Computed values

Calculations on TiMoPt2Ni2 (Cm) with DFT-PBEsol yield a cell volume per atom of 13 Å³ per atom.
Calculations on tetragonal C2NbW (#123) with RPBE yield a cell volume per atom of 11 Å³ per atom.